First-principles data

Q: What does r2SCAN+D3(BJ) give for HfRuI4Br2 (C2/m, monoclinic)?
A: The formation energy per atom is -1.09 eV atom⁻¹.

Q: What does rVV10 give for Hf3MoSSe5Te2 (Pm, monoclinic)?
A: The atomic volume is 25.4 Å³ per atom.

Task: estimate the AM05 result for AuAg5 (P-62m, hexagonal).
Answer: near-Fermi-level density of states (DOS, window half-width ≈ 0.2 eV) 0.290 states/eV per atom

Task: estimate the DD-RSH-CAM result for ordered Mg0.5Zn0.5Te (P-4m2, tetragonal) ((001) in-plane biaxial strain of -1.5%).
Answer: theoretical E_g (direct) 3.032 eV

Task: estimate the rev-vdW-DF2 result for TiMoSe3Te (P3m1, trigonal).
Answer: atomic volume 23.0 Å³ per atom

Q: What does r2SCAN+D3(BJ) give for K3Ga3S3Te2Se (P31m) (on the lattice of Tl3Ga3S3Te2Se) (remark: doubtful: a control may not isolate what it is meant to, or may not be quite as described)?
A: The lowest zone-center optical phonon frequency (negative if imaginary) is -36.83 cm-1.

Task: estimate the HSEsol result for Al3P2Sb (I-4m2, tetragonal) (+2% biaxial (001) strain at constant perpendicular cell length).
Answer: theoretical E_g (direct) 1.800 eV

Task: estimate the MACE-MPA-0 (machine-learned potential) result for CoMg (Pm-3m, cubic) (remark: without LO-TO splitting).
Answer: highest-frequency Γ mode without LO–TO splitting 250 cm-1

Q: What does r2SCAN meta-GGA give for Y2Sc2InN5 (Immm, orthorhombic)?
A: The reciprocal of the direction-averaged inverse hole effective mass is 0.444 m0.

Q: What does rev-vdW-DF2 give for HfIr7 (Fm-3m, cubic) (remark: doubtful: it includes the strain energy of another functional's geometry)?
A: The formation energy per atom is -0.38 eV atom⁻¹.

Q: What does SevenNet-0+D3(BJ) (machine-learned potential) give for SnPtS4 (P-3m1, trigonal)?
A: The lowest zone-center optical phonon frequency (negative if imaginary) is 30.61 cm-1.

Q: What does vdW-DF-C09 give for Co2N (Pnnm, orthorhombic) (remark: without LO-TO splitting)?
A: The highest-frequency Γ mode without LO–TO splitting is 637 cm-1.

Task: estimate the BEEF-vdW result for CsCl-type RhIn ((001) in-plane biaxial strain of -2%) (remark: without LO-TO splitting).
Answer: highest-frequency Γ mode without LO–TO splitting 170 cm-1

Task: estimate the DFT (PBEsol) result for Ba2MgSeO6 (Fm-3m, cubic).
Answer: incompressibility 128 GPa

Q: What does DFT (PBEsol) give for SrO2 (Immm, orthorhombic)?
A: The static dielectric constant ε_0 is 9.5.

Q: What does r2SCAN meta-GGA give for TiAg2In (Fm-3m, cubic)?
A: The near-Fermi-level density of states (DOS, window half-width ≈ 0.2 eV) is 0.555 states/eV per atom, the average Fermi velocity is 3.979 10⁵ m/s, the isotropically averaged Drude plasma energy is 3.975 eV and the ⟨ρλ⟩ (orientational average) is 13.90 10⁻¹⁶ Ω m².

Task: estimate the G0W0+BSE result for BaMg2O3 (Immm, orthorhombic) (under 8 GPa).
Answer: binding energy E_b of the lowest-energy direct exciton 0.613 eV and BSE refractive index at 589 nm 1.976

Task: estimate the DFT (PBEsol) result for Na2ThAs2 (P-3m1, trigonal).
Answer: static dielectric constant ε_0 21.9

Q: What does r2SCAN meta-GGA give for ZrTi2O6 (Cm, monoclinic) (under 7.5 GPa) (remark: without LO-TO splitting)?
A: The highest-frequency Γ mode without LO–TO splitting is 836 cm-1.

Q: What does HISS give for ordered Ba0.5Sr0.5PbO3 (Imm2, orthorhombic)?
A: The lowest zone-center optical phonon frequency (negative if imaginary) is -47.09 cm-1.

Task: estimate the DFT (PBEsol) result for rhombohedral PrAlO3.
Answer: a 5.314 Å, c-axis lattice parameter 12.85 Å, D_calc 6.846 g/cm³ and mean nearest-neighbour (NN) spacing 1.991 Å
Experiment gives PrAlO3 (R-3c) a = 5.334, c = 12.97 Å.

Task: estimate the HSE12s result for Y3As2 (R-3m, rhombohedral).
Answer: theoretical energy band gap 0.00 eV

Task: estimate the DFT-LDA result for Nb2WAu2 (I4/mmm, tetragonal).
Answer: near-Fermi-level density of states (DOS, window half-width ≈ 0.2 eV) 0.535 states/eV per atom

Q: What does WC give for MgTiRhGa (F-43m, cubic)?
A: The formation energy per atom is -0.53 eV atom⁻¹.